## loss of a C atom from CH2C(O)CHC(C)O* to the Rh(100) surface, leaving CH2C(O)CHCO* + C*
harmonic transition-state theory on rev-vdW-DF2 results
remark: this method missed its lab check on barriers
log10 of the forward rate constant in s⁻¹ (200 °C): 4.2
log10 of the forward rate constant in s⁻¹ (300 °C): 5.8
log10 of the forward rate constant in s⁻¹ (400 °C): 6.9
log10 of the backward rate constant in s⁻¹ (300 °C, per site at unit coverages): -2.9

## reaction Ru(cymene)(tmm)* → Ru(CH2C(CH)CH2)(cymene)* + H* on Ru(0001) precovered with 10.1 H per nm², 1.59 nm² cell, cymene: p-cymene, tmm: trimethylenemethane
harmonic transition-state theory on r2SCAN+rVV10//rev-vdW-DF2 results
remark: the same calculation in rev-vdW-DF2 missed its lab check on clean surfaces' barriers; the search may have missed a lower arrangement of the layer; may be too fast, as any rise to the separated fragments isn't counted
log10 of the forward rate constant in s⁻¹ (200 °C): 10.0
log10 of the forward rate constant in s⁻¹ (300 °C): 10.5
log10 of the forward rate constant in s⁻¹ (400 °C): 10.9

## CH3C(O)2CHC(CH3)O* + O* → CH3C(O)2CHC(CH2)O* + OH* step on the (100) surface of Ir
harmonic transition-state theory on rev-vdW-DF2 results
remark: this method missed its lab check on barriers
log10 of the forward rate constant in s⁻¹ (200 °C, per site at unit coverages): 4.9
log10 of the forward rate constant in s⁻¹ (300 °C, per site at unit coverages): 6.3
log10 of the forward rate constant in s⁻¹ (400 °C, per site at unit coverages): 7.4
log10 of the backward rate constant in s⁻¹ (300 °C, per site at unit coverages): 0.4

## the reaction MoF6* + B* → MoF5* + BF* on Mo(321) precovered with 16.2 B per nm², 1.11 nm² cell
harmonic transition-state theory on RPBE//rev-vdW-DF2 results
remark: the search may have missed a lower arrangement of the layer; may be too fast, as any rise to the separated fragments isn't counted
log10 of the forward rate constant in s⁻¹ (200 °C, per site at unit coverages): 1.3
log10 of the forward rate constant in s⁻¹ (300 °C, per site at unit coverages): 3.5
log10 of the forward rate constant in s⁻¹ (400 °C, per site at unit coverages): 5.0